Simulation summary

Al$_{4}$InPAs$_{4}$ (space group R3m, #160), +3% isotropic strain within the (0001) plane
functional: PBEsol
remark: without LO-TO splitting
highest Γ-point phonon frequency: 419 cm-1

PbSi$_{3}$CGe$_{3}$ (space group Pmm2, #25)
functional: PET-MAD-S 1.6 (machine-learned potential)
remark: without LO-TO splitting
highest Γ-point phonon frequency: 753 cm-1

Zn$_{2}$BeTe$_{3}$ (space group P3m1, #156), at 1 gigapascals
functional: PBEsol
remark: without LO-TO splitting
highest Γ-point phonon frequency: 477 cm-1

Ta2AlC MAX phase (space group P63/mmc), -3% biaxial strain in the (11-20) plane
functional: PET-MAD-S 1.6 (machine-learned potential)
remark: without LO-TO splitting
highest Γ-point phonon frequency: 669 cm-1

AlIr$_{2}$Ti (space group Fm-3m, #225)
functional: r2SCAN
remark: without LO-TO splitting
highest Γ-point phonon frequency: 315 cm-1

RhAsSe (space group Pca2$_{1}$, #29)
functional: PET-MAD-S 1.6 (machine-learned potential)
remark: without LO-TO splitting
highest Γ-point phonon frequency: 275 cm-1

In$_{2}$Ba$_{3}$As$_{4}$ (space group C2/m, #12)
functional: PBEsol
remark: without LO-TO splitting
highest Γ-point phonon frequency: 188 cm-1

YLiS$_{2}$ (space group I-42d, #122)
functional: r2SCAN
remark: without LO-TO splitting
highest Γ-point phonon frequency: 323 cm-1